{"formula": "AgInHfS4", "sg": "Imma, No. 74", "xc": "r2SCAN", "formation enthalpy [eV per atom]": -1.09}
{"formula": "Ba2CaAsO6", "sg": "Fm-3m", "xc": "r2SCAN", "total magnetic moment per atom [μB per atom]": 0.10}
{"formula": "Pr2InGe2", "sg": "P4/mbm, No. 127", "xc": "r2SCAN", "real part of the relative permittivity at 633 nm": 3.8, "imaginary dielectric function ε_2(633 nm)": 26}
{"formula": "LaPtZn2Si", "sg": "Imm2, No. 44", "xc": "r2SCAN", "plasma energy [eV]": 4.88, "root-mean-square Fermi velocity [×10⁵ m/s]": 6.05, "figure of merit ρ_0λ [×10⁻¹⁶ Ω m²]": 13.5, "minimum plasma frequency [eV]": 4.58, "max. plasma freq. [eV]": 5.15, "ρ_0λ along the best axis [×10⁻¹⁶ Ω m²]": 11.8}
{"formula": "Ni15PtZn4", "sg": "P4/mmm", "xc": "r2SCAN", "total magnetic moment per atom [μB per atom]": 0.40}
{"formula": "Y2Zn3", "sg": "Fdd2, No. 43", "xc": "r2SCAN", "formation enthalpy [eV per atom]": -0.35}
{"formula": "AuIn5S8", "sg": "F-43m, No. 216", "xc": "r2SCAN", "Bader partial charge averaged over Au sites [e]": 0.23, "Bader partial charge averaged over In sites [e]": 1.43, "Bader partial charge averaged over S sites [e]": -0.92}
{"formula": "K2RhCl2F4", "sg": "I4/mmm", "xc": "HSE06", "maximum magnitude of the atomic-sphere moment μ(Rh) [μB]": 0.64}